At the r²SCAN+rVV10 on r²SCAN geometries level, cleavage through a sheet of Os on Cu sites in the (111) plane of Cu (space group Fm-3m) (4.52 Os per nm² or 1 per 4 primitive cells of the plane, neutral cell, cut between atomic planes 2.06 Å apart) (remark: not checked against measurements) shows a change in unrelaxed cleavage energy per Os atom with respect to the pristine crystal of 0.55 eV, a σ_max of the rigid traction–separation curve (estimated at the r²SCAN peak position) of 27.9 GPa and a relative change in cohesive strength vs. the pure crystal (estimated at the r2SCAN peak-stress separation) of 15.9 %.